Calculated properties

Task: estimate the GGA-PBEsol result for Zn4P2BrCl (I-4).
Answer: formation energy -0.48 eV per atom